- NH2NH adsorbed on Ru(0001) precovered with 1.9 acac per nm², 1.59 nm² cell, acac: acetylacetonate: rev-vdW-DF2 shortest bond from adsorbate N to surface Ru 2.10 Å, longest N-H bond length within the adsorbate 1.04 Å, N-N bond length within the adsorbate 1.45 Å